Calculated properties

- TaPd2 (Immm), (100) surface, 5.7 Å film: HISS+SOC theoretical band gap 0.00 eV